Calculated properties

Compound & Space group & Functional & Result \\
\hline
V2K2Rb2O7 & C2/m & r²SCAN shifted to the HSE06 gap & static refractive index n(0) 1.76; ε∞ 3.09; RI at 589 nm 1.79; static electronic birefringence 0.105; 589 nm birefringence 0.110; Abbe number 30 \\
IrSnCa2O6 & P2_1/c & r²SCAN shifted to the HSE06 gap & static refractive index n(0) 2.45; ε∞ 6.02; RI at 589 nm 1.43; static electronic birefringence 0.158; 589 nm birefringence 1.414; photon energy at which the direct absorption coefficient reaches 1 μm⁻¹ 1.73 eV \\
Pd3CeCs2F12 & R-3m & r²SCAN shifted to the HSE06 gap & static refractive index n(0) 1.68; ε∞ 2.84; RI at 589 nm 1.74; static electronic birefringence 0.182; 589 nm birefringence 0.231; Abbe number 14 \\
C12H8Ag2N8O6 & C2/c & r²SCAN+rVV10 shifted to the HSE06 gap & static refractive index n(0) 1.96; ε∞ 3.83; RI at 589 nm 2.10; static electronic birefringence 0.536; 589 nm birefringence 0.639; photon energy at which the direct absorption coefficient reaches 1 μm⁻¹ 2.45 eV \\
NpHgS2 & P-3m1 & r²SCAN+rVV10 shifted to the HSE06 gap & static refractive index n(0) 2.90; ε∞ 8.40; RI at 589 nm 2.94; static electronic birefringence 0.256; 589 nm birefringence 1.182; photon energy at which the direct absorption coefficient reaches 1 μm⁻¹ 1.31 eV \\
C6H14Mo2N2O8S4Zn & P21 & r²SCAN+rVV10 shifted to the HSE06 gap & static refractive index n(0) 1.96; ε∞ 3.85; RI at 589 nm 2.03; static electronic birefringence 0.149; 589 nm birefringence 0.194; Abbe number 18 \\
C14H14CuN4O8 & P-1 & r²SCAN+rVV10 shifted to the HSE06 gap & static refractive index n(0) 1.70; ε∞ 2.88; RI at 589 nm 1.72; static electronic birefringence 0.214; 589 nm birefringence 0.222; Abbe number 42 \\
C5H10Ag2N4S2 & P2/c & r²SCAN+rVV10 shifted to the HSE06 gap & static refractive index n(0) 1.85; ε∞ 3.41; RI at 589 nm 1.89; static electronic birefringence 0.333; 589 nm birefringence 0.372; Abbe number 27 \\